{"formula": "GeBi₂S₂Te₂", "sg": "#44", "xc": "DFT (PBEsol)", "E_form [eV atom⁻¹]": -0.14}
{"formula": "germanium monosulfide", "sg": "#186", "expt.": "GeS (orthorhombic, Pnma): formation enthalpy -69 kJ/mol", "xc": "vdW-DF-C09", "E_form [eV atom⁻¹]": -0.33}
{"formula": "SnSi5Ge6", "sg": "C2", "xc": "SevenNet-l3i5 (machine-learned potential)", "E_form [eV atom⁻¹]": 0.03}
{"formula": "SrCeNiO₄", "sg": "#107", "xc": "DFT (PBE)", "E_form [eV atom⁻¹]": -2.35}
{"formula": "KSrNb₂O₆", "sg": "#123", "xc": "LAK", "remark": "doubtful: it includes the strain energy of another functional's geometry", "E_form [eV atom⁻¹]": -3.07}
{"formula": "ordered MoSe₀.₅Te₁.₅", "sg": "#156", "xc": "r2SCAN meta-GGA", "remark": "doubtful: it includes the strain energy of another functional's geometry", "E_form [eV atom⁻¹]": -0.37}
{"formula": "Au8Sb3As", "sg": "P4mm", "xc": "SevenNet-l3i5 (machine-learned potential)", "E_form [eV atom⁻¹]": 0.03}
{"formula": "Cr2Bi", "sg": "I4/mmm", "xc": "r2SCAN meta-GGA", "remark": "doubtful", "E_form [eV atom⁻¹]": 1.03}
{"formula": "CaAgNiP₂", "sg": "#119", "xc": "DFT (PBE)", "remark": "doubtful: it includes the strain energy of another functional's geometry", "E_form [eV atom⁻¹]": -0.51}
{"formula": "Ga₂AlP₃", "sg": "#8", "xc": "revTPSS", "remark": "doubtful: it includes the strain energy of another functional's geometry", "E_form [eV atom⁻¹]": -0.44}
{"formula": "GeBiSbS4", "sg": "I-4m2", "xc": "optB88-vdW", "E_form [eV atom⁻¹]": -0.35}
{"formula": "Sc2Hf3C4P", "sg": "R3m", "xc": "PW91", "remark": "doubtful: it includes the strain energy of another functional's geometry", "E_form [eV atom⁻¹]": -0.90}